First-principles data

At the r²SCAN molecular dynamics level, the recoil ejection of HfCl from the surface of aminated monoclinic HfO2(001), with 3.8 bridging NH2 and 3.8 bridging OH per nm², then modified (NH2 replaced by Cl: 0.9 per nm²) (kick along the outward normal to the group HfCl as a whole, which has 5 Hf-O bonds to the surface and whose Hf lies 2.54 Å below the highest atom, 1.06 nm² cell at 0 K, one trajectory after a recoil of 17.14 eV, the departing fragment being the kicked atoms with any ligands that hung on them, less any that have broken away) (remark: may be off, as the trajectory didn't conserve energy well) shows a kinetic energy of the departing fragment along the normal (at 281.8 fs) of 2.65 eV, a kinetic energy of the departing fragment along the normal (at 314.8 fs) of 2.43 eV and a kinetic energy of the departing fragment along the normal (at 347.8 fs) of 2.33 eV.

At the r²SCAN molecular dynamics level, the recoil ejection of Cu from the surface of initially clean Cu(110) with 11.2 Cl atoms added per nm² (kick along the outward normal to the Cu atom, which has 3 Cu-Cu and 3 Cu-Cl bonds to the surface and lies 0.84 Å below the highest atom, 0.72 nm² cell at 0 K, one trajectory after a recoil of 4.862 eV, the departing fragment being the kicked atoms with any ligands that hung on them, less any that have broken away) shows a kinetic energy of the departing fragment along the normal (at 14.69 fs) of 4.54 eV, a kinetic energy of the departing fragment along the normal (at 27.08 fs) of 3.99 eV, a kinetic energy of the departing fragment along the normal (at 43.12 fs) of 3.19 eV, a kinetic energy of the departing fragment along the normal (at 61.64 fs) of 2.20 eV, a kinetic energy of the departing fragment along the normal (at 80.74 fs) of 1.31 eV and a kinetic energy of the departing fragment along the normal (at 116.18 fs) of 0.30 eV.